DFT results

DFT-LDA run on enargite-type Cu₃SbS₄ finished: DOS within ~0.4 eV of EF = 0.296 states/eV per atom
PBEsol+D3(BJ) run on AgTeCl₆ (Fm3̄m, No. 225) finished: DOS within ~0.4 eV of EF = 0.237 states/eV per atom
HSE06 hybrid DFT run on D03 GaFe₃ (Fm3̄m, No. 225), Si_Fe (next to 8 Fe), doped with 16.7% silicon (remark: doubtful: the cell isn't fully relaxed) finished: DOS within ~0.4 eV of EF = 0.256 states/eV per atom, spin polarisation of the electronic states near the Fermi level = -13.46 %, net spin magnetization integrated over the cell = 13.42 μ_B, largest local magnetic moment (spin contribution) = 2.978 μ_B
HISS run on MgCaSb₂ (Pmmn, No. 59), (100) surface plane, 8.7 Å thick finished: computed smallest valence-to-conduction band gap at the same k-point = 0.617 eV
HSE06 hybrid DFT run on Sc₂LaMg₉ (C2/m, No. 12), neutral V_Mg (10-fold site), supercell size: 36 atoms, reference: pure elements (remark: doubtful: it includes the strain energy of another functional's geometry) finished: E_f = 1.0 eV
r2SCAN meta-GGA run on Bi4Si3O12 (I-43d), Nb substituting for Bi, 1 in 8 (remark: doubtful) finished: largest local magnetic moment (spin contribution) = 1.083 μ_B
HSE06 hybrid DFT run on Pd₃K₂Se₄ (Fmmm, No. 69), (110) surface plane, 8.2 Å thick finished: computed E_gap = 0.0 eV
r2SCAN+SOC run on MgYPdAu (F-43m), (110) surface, 4.8 Å film (remark: doubtful: it includes the strain energy of another functional's geometry) finished: surface formation energy = 1.0 J/m²
MGGAC run on Sn₂Ge₃C (P3m1, No. 156) finished: DOS within ~0.2 eV of EF = 0.077 states/eV per atom
HSE06 hybrid DFT run on SnNbY (P4/nmm, No. 129) (remark: doubtful: it includes the strain energy of another functional's geometry) finished: formation enthalpy = -0.6 eV atom⁻¹
r2SCAN meta-GGA run on antifluorite Mg₂Si, (111) surface plane, 7.3 Å thick finished: average nearest-neighbor distance = 2.700 angstrom, film thickness measured between the outermost atomic centers = 5.095 angstrom, shortest interatomic distance = 2.667 angstrom
MVS run on fergusonite NbSmO₄, (010) surface plane, 5.5 Å thick finished: EA = 6.1 eV
r2SCAN meta-GGA run on Ir₃Ca₅O₁₂ (P6̄2m, No. 189), Co_Ir, 1-in-6 replacement finished: spin polarisation of the electronic states near the Fermi level = 8.12 %, net spin magnetization integrated over the cell = 0.682 μ_B, largest local magnetic moment (spin contribution) = 2.641 μ_B
r2SCAN+SOC run on Ga₂AuZr (P4/mmm, No. 123), Cd_Ga, 1-in-16 replacement finished: DOS within ~0.4 eV of EF = 0.372 states/eV per atom
PBEsol+D3 run on Ga₇PAs₄Sb₂ (C2, No. 5), neutral V_Sb (site 1 of 2), supercell size: 28 atoms, reference: pure elements (remark: doubtful: it includes the strain energy of another functional's geometry) finished: E_f = 2.6 eV
HSE06 hybrid DFT run on ZnCd5S2SeTe3 (Cm) finished: atomic volume = 30 Å³ per atom
WC run on Zn₃Be₂SSe₄ (Cm, No. 8) finished: electron band mass = 0.16 m₀
r2SCAN meta-GGA run on Sc₅Si₂Bi (Fmmm, No. 69), neutral V_Bi, supercell size: 32 atoms, reference: pure elements finished: E_f = 3.9 eV
r2SCAN+rVV10 run on ReTa₂S₅Se (Cm, No. 8), atomically thin sheet, 2-layer finished: DOS within ~0.2 eV of EF = 0.382 states/eV per atom
GGA-PBEsol run on ordered Na₀.₅Li₀.₅Ta₀.₇₅Nb₀.₂₅Te₂ (Cm, No. 8) (remark: doubtful) finished: electron band mass = 0.43 m₀
HSE06 hybrid DFT run on Al₅Ni (P4/mmm, No. 123), (110) surface plane, 7.9 Å thick (remark: doubtful: it includes the strain energy of another functional's geometry) finished: surface formation energy = 1.2 J/m²
HISS run on ordered PbSnSe₀.₇₅Te₁.₂₅ (Cm, No. 8), neutral V_Pb (site 1 of 3), 32-atom supercell finished: computed largest energy gap near the Fermi level = 0.387 eV, computed occupied-unoccupied gap = 0.231 eV
DFT-LDA run on CaHI (P4/nmm), sheet, 2 layers finished: computed E_gap = 3.5 eV
HSE06 hybrid DFT run on MnKO₄ (Pnma, No. 62), (001) surface plane, 3.7 Å thick finished: EA = 4.8 eV
HSE06 hybrid DFT run on ordered Cd₀.₅Zn₀.₅Se₀.₅Te₀.₅ (Cc, No. 9), (010) surface plane, 17.2 Å thick finished: computed smallest valence-to-conduction band gap at the same k-point = 2.088 eV
HSE12s run on Cu₃Pt₄Cr (C2/m, No. 12) (remark: doubtful: the average over energy may be far from the value at the Fermi level itself, and can even change the other way) finished: spin polarisation of the electronic states near the Fermi level = 8.96 %
SevenNet-l3i5 (machine-learned potential) run on Zr5GaSn2 (I4/mcm) finished: lowest optical phonon frequency at Γ (imaginary shown as negative) = 59.65 1/cm
r2SCAN meta-GGA run on Rh4Cu3Ag2 (Imm2) finished: atomic volume = 14 Å³ per atom
r2SCAN+D3(BJ) run on AlGa₃BAs₅ (Cm, No. 8), (010) surface plane, 3.9 Å thick finished: ionisation energy = 5.6 eV
GGA-PBEsol run on Ga₂CuNi₃Zr₂ (P3m1, No. 156), (112̄0) surface plane, 8.2 Å thick finished: surface formation energy = 2.1 J/m²
r2SCAN+D3(BJ)-ATM run on AlCu₄Sc₅ (P4/mmm, No. 123) finished: DOS within ~0.2 eV of EF = 0.627 states/eV per atom
HSEsol+SOC run on HfW3C4 (C2/m), (010) surface, 4.7 Å film (remark: doubtful: it includes the strain energy of another functional's geometry) finished: surface formation energy = 3.3 J/m²